DFT-r2SCAN predicts that Cu2MoO5 (C2/m) has an axial strain εa (%) at a volume strain of 1% of 0.27, a per cent change in b-axis length for a unit-cell volume change of 1 per cent of 0.40 and a per cent change in c-axis length for a unit-cell volume change of 1 per cent of 0.63. DFT-r2SCAN gives Li2SiF6 (P321) an axial strain εa (%) at a volume strain of 1% of 0.27 and a per cent change in c-axis length for a unit-cell volume change of 1 per cent of 0.45.